[GFN1-xTB (tight binding)] InGa₂AlP₄ (space group #111), -0.5% biaxial strain in the (001) plane: strain energy Es = 0.361 meV per atom, mean in-plane normal stress in the tension-positive convention = -0.501 GPa
[r2SCANh+SOC] AgAlSeS (space group #24): volume per atom = 22.8 Å^3/atom
[HSE06] VCo3Al2 (space group P4/mmm), +2.4% uniaxial strain along [001]: calculated electronic band gap = 0.00 eV
[r²SCAN] TaZrMo₂P₄ (space group #25): volume per atom = 15.7 Å^3/atom
[WC] Sc₂N (space group #141): electronic DOS in a window of about ±0.2 eV centered on the Fermi energy = 1.026 states/eV per atom
[PET-OMat-S (machine-learned potential)] Nb₂TiCN₂ (space group #139): bulk elastic modulus = 258 GPa
[LDA] CsGeSbI₆ (space group #149) (remark: doubtful: it relaxed to a cell whose proportions differ from the given one's by over 8%): directionally averaged hole effective mass (harmonic mean) = 1.444 m_0, Hill shear modulus = 3.89 GPa, Hill-averaged Young's modulus = 10.64 GPa, elastic stiffness coefficient c11 = 25.90 GPa, elastic stiffness coefficient c12 = 17.84 GPa
[r²SCAN] Ba₂Zn₂SiAl (space group #187), on the lattice of Ba2Zn2SiSn: electronic DOS in a window of about ±0.2 eV centered on the Fermi energy = 0.560 states/eV per atom, ħω_p (directional average) = 3.091 eV, ab-plane unscreened plasma frequency = 3.764 eV, bare c-axis plasma frequency ωp,c = 0.570 eV, direction-averaged resistivity scaling figure of merit (ρ0λ) = 26.26 10⁻¹⁶ Ω m², in-plane ρλ product = 18.01 10⁻¹⁶ Ω m²
[PBEsol+D3(BJ)] LuCuO2 (space group P63/mmc), -1.5% biaxial strain in the (10-10) plane, other dimensions held: calculated electronic band gap = 2.54 eV
[PET-OMat-S (machine-learned potential)] zinc-blende magnesium telluride, +1.6% uniaxial strain along [001]: strain energy Es = 0.420 meV per atom, uniaxial stress σ (positive in tension) = 0.259 GPa
[PBEsol] CoRh₂Ir (space group #119): longitudinal sound velocity vl (polycrystalline) = 5.870 km s⁻¹, polycrystalline shear wave velocity = 3.359 km s⁻¹, θD^el = 473.2 K
[r2SCAN+rVV10] LaRu2GeSi (space group I4mm): volume per atom = 18.1 Å^3/atom
[LDA] CaCP₂ (space group #166): calculated electronic band gap = 0.58 eV
[r²SCAN] Fe₂CoSn (space group #216): magnetic moment = 1.59 μB/atom
[r2SCAN+D3(BJ)] CuSeO3 (space group P-1), at 8 GPa (remark: not the ground state; without LO-TO splitting): highest-frequency Γ mode without LO–TO splitting = 829 cm-1
[PET-OMat-S (machine-learned potential)] PtAg5 (space group P-6m2): min. optical phonon freq. at Γ (imag. as negative) = 31.00 cm-1
[PBEsol] Mg₂LaZnP₃ (space group #194): volume per atom = 22.2 Å^3/atom
[MS-PBEl] Ni₃Sb (space group #139): heat of formation = -0.15 eV/atom [experimental value: Ni3Sb (δ, Pmmn): formation enthalpy = -75.3 kJ/mol, or -0.195 eV/atom]
[r²SCAN] BaSnO2 (space group Pmmn) (remark: doubtful): effective mass of electrons = 0.95 m_0
[rev-vdW-DF2] CaZr₂Ag₂ (space group #139), on the lattice of CaZr2Pt2: electronic DOS in a window of about ±0.2 eV centered on the Fermi energy = 1.432 states/eV per atom
[r²SCAN] Ga₄C₃ (space group #166), +0.8% biaxial strain in the (0001) plane (remark: without LO-TO splitting): highest-frequency Γ mode without LO–TO splitting = 687 cm-1
[r2SCAN+rVV10] scheelite-type scandium vanadate, -1.5% biaxial strain in the (001) plane: strain energy Es = 5.587 meV per atom, mean in-plane normal stress in the tension-positive convention = -5.883 GPa
[r²SCAN] TiCo5 (space group Cmmm) (remark: doubtful): electronic DOS in a window of about ±0.2 eV centered on the Fermi energy = 0.650 states/eV per atom, spin polarization near the Fermi level = -52.66 %, maximum site-projected spin moment = 1.780 μB
[TASK] CdHgZn₂Te₄ (space group #82): directionally averaged hole effective mass (harmonic mean) = 0.213 m_0
[r2SCAN+rVV10] ScGeSbTe₄ (space group #160): min. optical phonon freq. at Γ (imag. as negative) = 33.29 cm-1
[PBEsol] C (space group Fd-3m), +1.12% shear strain between [001] and [110]: static relative permittivity = 5.9 [experimental value: unstrained C (diamond, Fd-3m): static permittivity = 5.5 (298 K)]
[LDA] marcasite FeTe2 (space group Pnnm), at 1.5 GPa: electronic DOS in a window of about ±0.2 eV centered on the Fermi energy = 0.118 states/eV per atom
[PBEsol] magnesium orthosilicate (Mg₂SiO₄) (space group #164): lattice thermal conductivity (κxx + κyy + κzz)/3 at room temperature = 8.549 W m-1 K-1, phonon thermal conductivity perpendicular to the c-axis at room temperature = 5.989 W m-1 K-1, lattice thermal conductivity κL along c at room temperature = 13.67 W m-1 K-1, isotopically pure lattice thermal conductivity κ_pure at room temperature, averaged over x, y and z = 8.703 W m-1 K-1 [experimental value: Mg2SiO4 (forsterite, Pnma): thermal conductivity = 3.3 W/(m K) (ceramic), thermal conductivity = 3.46 W/(m K) (ceramic), thermal conductivity = 3.35 W/(m K) (298 K, substrate ceramic)]
[r²SCAN] Cs2Rb2OIBr (space group I4mm) (remark: without LO-TO splitting): highest-frequency Γ mode without LO–TO splitting = 240 cm-1
[HSE06] Y3SbTe2 (space group Immm): heat of formation = -1.53 eV/atom
[PET-OMat-S (machine-learned potential)] MgIn8 (space group I4/mmm) (remark: without LO-TO splitting): highest-frequency Γ mode without LO–TO splitting = 128 cm-1
[r²SCAN] TiMnRhGe (space group F-43m), +1.6% biaxial strain in the (001) plane, other dimensions held: min. optical phonon freq. at Γ (imag. as negative) = 198.6 cm-1